DFT results

Within r²SCAN+rVV10, isolated V atom on substrate-free 1T-TiS2 single layer with a cross-layer S vacancy pair on nearest-neighbour top and bottom sites (at the transition state for crossing the sheet) is found to have a deformation energy of the sheet of 2.56 eV.

one Ca atom on free-standing pristine monolayer 1H-MoSe2 (at the transition state for passing through) was studied in r²SCAN+rVV10, where its deformation energy of the sheet equals 6.50 eV.